formula & system & functional & remark & result & observed \\
\hline
PbHf$_{0.5}$Ge$_{0.5}$O$_3$/BiScO$_3$ heterojunction, strained to NdScO$_3$ (001) & - & a dielectric-dependent hybrid + spin-orbit coupling & - & valence band offset (PbHf$_{0.5}$Ge$_{0.5}$O$_3$ relative to BiScO$_3$) -0.012 eV; calculated band gap of PbHf$_{0.5}$Ge$_{0.5}$O$_3$ 3.257 eV; calculated band gap of BiScO$_3$ 3.494 eV & - \\
Zr3Ti on amorphous HfO2 & - & r2SCAN with HSE06 band edges & a learned potential made the glass; doubtful & barrier height Φ$_{Bp}$ 4.311 eV & - \\
VTe$_2$–ML α-In$_2$Se$_3$ (tetrahedral In down) interface & - & r2SCAN+rVV10 with HSE06 band edges & this method failed a lab check: a barrier's change between two contacts, against spectra & barrier height Φ$_{Bn}$ 0.865 eV; barrier height Φ$_{Bp}$ 0.673 eV & - \\
OsO2 on CdSe(0001) & - & r2SCAN with HSE06 band edges & this method failed its lab check & barrier height Φ$_{Bn}$ 0.64 eV; barrier height Φ$_{Bp}$ 0.78 eV & - \\
Al(111) on ZnAl2O4(001) (spinel structure) & - & r2SCAN+rVV10 & - & interfacial distance 1.58 angstrom & - \\
I4/m Nb21S8(110) on F-43m AlSb(110) & - & r2SCAN+rVV10 & - & shortest nearest-neighbor distance across the interface 2.68 angstrom; interface dipole barrier -0.76 eV & - \\
film of orthorhombic SrCaSi (001) on rhombohedral GaF$_3$ (0001) & - & r2SCAN+rVV10 with HSE06 band edges & - & valence band offset (SrCaSi relative to GaF$_3$) 7.33 eV; conduction band offset (SrCaSi relative to GaF$_3$) 0.41 eV & - \\
cubic NiMnSb (111) deposited on tetragonal ZrO$_2$ (101) & - & r2SCAN+rVV10 with HSE06 band edges & this method failed a lab check: a barrier's change between two metals on one substrate & barrier height Φ$_{Bn}$ 1.84 eV; barrier height Φ$_{Bp}$ 3.86 eV & - \\
Al_(Ge,Si) at the CoSi$_2$(001)/Si$_{0.5}$Ge$_{0.5}$(001) interface & 0.81×10¹⁴ per cm² & r2SCAN & an idealized interface; this method failed its lab check & Schottky barrier height change for electrons relative to the clean interface 0.08 eV & - \\
cubic Au (111) with a cubic Cu (111) overlayer & - & r2SCAN+rVV10 & - & separation work 2.87 J/m^2; shortest nearest-neighbor distance across the interface 2.50 angstrom; ΔΦ (Cu relative to Au) -0.35 eV & - \\
Hf$_5$Si$_3$ in contact with Si (110), with H segregated at the interface & - & r2SCAN & - & specific interfacial energy 0.81 J/m^2 & - \\
film of orthorhombic SrGd$_2$O$_4$ (001) on tetragonal Ba$_2$HfS$_4$ (001) & - & r2SCAN+rVV10 with HSE06 band edges & 4f levels left out & valence band offset (SrGd$_2$O$_4$ relative to Ba$_2$HfS$_4$) -1.02 eV; conduction band offset (SrGd$_2$O$_4$ relative to Ba$_2$HfS$_4$) 2.44 eV & - \\
tetragonal MoSi$_2$ (001) with a cubic CoSi (100) overlayer & - & r2SCAN+rVV10 & - & separation work 3.74 J/m^2; shortest nearest-neighbor distance across the interface 2.17 angstrom; ΔΦ (CoSi relative to MoSi$_2$) 0.03 eV & - \\
Ag in contact with CdS (0001) & - & r2SCAN with HSE06 band edges & this method failed a lab check: a barrier's change between two contacts on one III–V crystal; this method failed a lab check: a barrier's change between two nitrides or other such compounds on Si or Ge & barrier height Φ$_{Bn}$ 0.24 eV; barrier height Φ$_{Bp}$ 1.92 eV & Ag on CdS: Schottky barrier for electrons 0.56 eV (300 K, n-type; average where reported values spread) \\
Ti$_3$Be on top of amorphous SiO$_2$ & - & r2SCAN with HSE06 band edges & a learned potential made the glass; doubtful & barrier height Φ$_{Bp}$ 5.57 eV & - \\
cubic ZrO$_2$ (110) with an orthorhombic MgNb$_2$O$_6$ (010) overlayer & - & r2SCAN+rVV10 & - & separation work 1.86 J/m^2; shortest nearest-neighbor distance across the interface 1.88 angstrom; interface dipole barrier 1.90 eV & - \\
Fd-3m ZnAl2S4(111) on P-3m1 MgI2(0001) & - & r2SCAN+rVV10 & - & separation work 0.39 J/m^2; shortest nearest-neighbor distance across the interface 2.66 angstrom; interface dipole barrier 1.13 eV & - \\
BaGe in contact with GaAs (110) & - & r2SCAN with HSE06 band edges & this method failed its lab check & barrier height Φ$_{Bn}$ 0.64 eV; barrier height Φ$_{Bp}$ 0.58 eV & - \\
Au (111) coating on VC (001) & - & r2SCAN+rVV10 & - & ideal work of separation (W$_{sep}$) 1.68 J/m^2; metal–substrate work of adhesion W$_a$ (not exceeding 2σ_metal) 1.68 J/m^2; contact angle 68 degrees; interfacial distance 2.41 angstrom & - \\
silicon incorporated on aluminum, gallium or indium sites at the interface between In$_{0.5}$Al$_{0.5}$P and the In$_{0.5}$Ga$_{0.5}$P(001) substrate & 1.55×10¹⁴ per cm² & r2SCAN & - & energy change on moving the impurity from the main interface site to the Ga site in the bulk of In$_{0.5}$Ga$_{0.5}$P 0.23 eV; energy change on moving the impurity from the main interface site to the In site in the bulk of In$_{0.5}$Ga$_{0.5}$P -0.01 eV; energy on the In site in the eighth atomic layer of In$_{0.5}$Ga$_{0.5}$P relative to the main interface site -0.01 eV; energy difference ΔE when replacing In in the fourth In$_{0.5}$Ga$_{0.5}$P atomic layer, measured from the main interface site 0.00 eV; energy difference ΔE when replacing Ga in the fourth In$_{0.5}$Ga$_{0.5}$P atomic layer, measured from the main interface site 0.25 eV; ΔE (substituting for In in In$_{0.5}$Ga$_{0.5}$P atomic layer 2, relative to the main interface site) 0.00 eV & - \\
film of tetragonal TeO$_2$ (110) on rhombohedral SrUO$_4$ (01$\bar{1}$2) & - & r2SCAN+rVV10 with HSE06 band edges & - & valence band offset (TeO$_2$ relative to SrUO$_4$) 1.37 eV; conduction band offset (TeO$_2$ relative to SrUO$_4$) 2.13 eV & - \\
Co(0001) on Sc2Si2O7(110) (thortveitite structure) & - & r2SCAN+rVV10 & this method failed a lab check: a work of adhesion's change between two substrates & ideal work of separation (W$_{sep}$) 0.96 J/m^2; metal–substrate work of adhesion W$_a$ (not exceeding 2σ_metal) 0.96 J/m^2; contact angle 129 degrees & - \\
Zr (0001) coating on Al-terminated Ti$_2$AlC (0001) & - & r2SCAN+rVV10 & - & interfacial distance 2.39 angstrom & - \\
orthorhombic BaCu$_2$Se$_2$ (001) with a tetragonal YSi$_2$ (101) overlayer & - & r2SCAN+rVV10 & this method failed a lab check: work of separation & separation work 1.72 J/m^2 & - \\
Hg0.125Cd0.875Se/Zn0.9375Mg0.0625Te on GaSb(001) & - & HSE06 + spin-orbit coupling & - & conduction band offset (Zn$_{0.9375}$Mg$_{0.0625}$Te relative to Hg$_{0.125}$Cd$_{0.875}$Se) 1.472 eV; valence band offset (Hg$_{0.125}$Cd$_{0.875}$Se relative to Zn$_{0.9375}$Mg$_{0.0625}$Te) -0.617 eV; calculated band gap of Hg$_{0.125}$Cd$_{0.875}$Se 1.138 eV; calculated band gap of Zn$_{0.9375}$Mg$_{0.0625}$Te 1.993 eV & - \\
largely disordered RuZr on top of amorphous HfO$_2$, with 7 interfacial O atoms per nm² & - & r2SCAN & a learned potential made the glass & electrode work function (WF) after interface cleavage 3.894 eV & - \\
F-43m CdSe(110) on C2/c Lu2SiO5(10-1) & - & r2SCAN+rVV10 & - & separation work 0.48 J/m^2; shortest nearest-neighbor distance across the interface 2.21 angstrom; interface dipole barrier -0.22 eV & - \\
trigonal La$_2$O$_3$ (0001) with a cubic TaIr$_3$ (100) overlayer & - & r2SCAN+rVV10 & - & shortest nearest-neighbor distance across the interface 1.93 angstrom; interface dipole barrier 2.18 eV & - \\
hexagonal BeO (0001)A with an orthorhombic CaAg (010) overlayer & - & r2SCAN+rVV10 & this method failed a lab check: work of separation & separation work 1.14 J/m^2 & - \\
LaGa$_2$ in contact with AlGaN$_2$ (000$\bar{1}$) & - & r2SCAN with HSE06 band edges & this method failed its lab check & barrier height Φ$_{Bn}$ 1.97 eV; barrier height Φ$_{Bp}$ 2.21 eV & - \\
orthorhombic Gd$_3$GaO$_6$ (110) with a cubic ThP (100) overlayer & - & r2SCAN+rVV10 & - & shortest nearest-neighbor distance across the interface 2.22 angstrom; interface dipole barrier 1.07 eV & - \\
V$_3$B$_2$ in contact with GaN (10$\bar{1}$0) & - & r2SCAN & - & specific interfacial energy 2.13 J/m^2 & - \\